Computed values

formula  space group  functional  B/G  longitudinal sound velocity [km s⁻¹]  shear-wave speed c_s [km s⁻¹]  mean sound velocity v_m [km s⁻¹]  Debye temperature T_D [K]  minimum lattice thermal conductivity [W/mK]
BaZrS3 (barium zirconium sulfide)  #12  r2SCAN+rVV10  2.53  4.07  2.07  2.32  234  0.53
CuTa2O6 (copper(II) tantalate)  #2  DFT-r2SCAN  1.95  4.97  2.74  3.05  393  1.1